Q: What does r2SCAN meta-GGA give for an O atom (bonded to 2 Ga and 1 Zn; 2.55 Å from the defect) at an O vacancy holding one H (charge +1; as H on metal; the missing O was bonded to 2 In, 1 Ga and 1 Zn; nearest metals In at 2.0 Å, Zn at 2.2 Å, In at 2.8 Å, Ga at 3.3 Å and Ga at 3.5 Å) in melt-quenched amorphous InGaZnO4 (quench rate 270 K/ps) (remark: not checked against measurements; a learned potential made the glass; includes a lasting rearrangement of the glass; without the cell's charged background, about 0.2 eV higher per unit of positive charge; with the core hole its sign may differ)?
A: The O 1s binding energy shift in the initial-state approximation, relative to the O mean in the pristine film is 0.04 eV and the ΔEB(O 1s, initial state) with respect to the same site in the defect-free cell is -0.03 eV.